Calculated properties

Formula  Symmetry  Functional  Remark  net magnetic moment μ [μB/atom]
LiNdO2  P21/c  r2SCAN  4f moments left out  0.00
Ba2Cu3VS6  C2/c, no. 15  HSE06  -  0.00
UCo2  Fd-3m, no. 227  r2SCAN  -  0.27
SmNiGa  Pnma  r2SCAN  4f moments left out  0.00
HoZn2  Imma, no. 74  r2SCAN  4f moments left out  0.00
sodium metagallate  R-3m, no. 166  HSE06  -  0.00
Hf8Sn7GeO32  Fmmm, no. 69  r2SCANh  -  0.00
3R β-cuprous thiocyanate  -  HSE06  -  0.00
Y6Pd2Zn  Immm, no. 71  PBEsol  -  0.00
Ca3Al2Si2  Immm, no. 71  r2SCAN  -  0.00
Rh3Sn7  Im-3m, no. 229  r2SCAN  -  0.00
V2Pd3  I4/mmm, no. 139  r2SCAN  -  0.00
La3Co2Al3  Cmcm, no. 63  r2SCAN  -  0.26
GaAlTe2Se  Cc, no. 9  HSE06  -  0.00
Cd2GeSe4  I-4, no. 82  HSE06  -  0.00
ZrMn6Si6  P6/mmm, no. 191  r2SCAN  -  0.00